Simulation summary

[r2SCAN] Ni15CuAl4 [P4/mmm]: average Ni Bader charge = -0.55 e, average Cu Bader charge = 0.04 e, average Al Bader charge = 2.06 e
[r2SCAN] RhSc₂Ge₃ [Cm]: average Sc Bader charge = 1.53 e, average Rh Bader charge = -1.25 e, average Ge Bader charge = -0.60 e
[r2SCAN] Al₃PdIr₂Y₃ [P-62m]: average Y Bader charge = 1.67 e, average Ir Bader charge = -2.83 e, average Pd Bader charge = -2.90 e, average Al Bader charge = 1.18 e
[r2SCAN+U] VLi₂Rb₃F₈ [P-3m1]: average Rb Bader charge = 0.91 e, average Li Bader charge = 0.91 e, average V Bader charge = 2.12 e, average F Bader charge = -0.83 e
[r2SCAN+rVV10] C₁₁H₁₆Cl₂CuN₄ [P-1]: average N Bader charge = -0.83 e, average H Bader charge = 0.11 e, average Cu Bader charge = 1.06 e, average C Bader charge = 0.17 e, average Cl Bader charge = -0.65 e
[r2SCAN+rVV10] Sr3Sb2 [Pnma]: average Sr Bader charge = 1.37 e, average Sb Bader charge = -2.06 e
[r2SCAN] BaC4O4 [I4/mcm]: average Ba Bader charge = 1.72 e, average C Bader charge = 0.88 e, average O Bader charge = -1.31 e
[r2SCAN+rVV10] OsK₂Br₆ [C2/m]: average K Bader charge = 0.87 e, average Os Bader charge = 1.13 e, average Br Bader charge = -0.48 e
[r2SCAN] Ga₆InZn [P4/mmm]: average Zn Bader charge = 0.08 e, average In Bader charge = 0.21 e, average Ga Bader charge = -0.05 e
[r2SCAN] SnPdIrSc [F-43m]: average Sc Bader charge = 1.62 e, average Ir Bader charge = -1.49 e, average Pd Bader charge = -0.68 e, average Sn Bader charge = 0.55 e
[r2SCAN+rVV10] C20H30N4O10 [P-1]: average C Bader charge = 0.61 e, average H Bader charge = 0.18 e, average O Bader charge = -1.25 e, average N Bader charge = -1.30 e
[r2SCAN+rVV10] C₅H₄AgN₂O₆Re [P2₁/c]: average Ag Bader charge = 0.72 e, average Re Bader charge = 2.92 e, average C Bader charge = 0.79 e, average O Bader charge = -1.04 e, average N Bader charge = -1.27 e, average H Bader charge = 0.29 e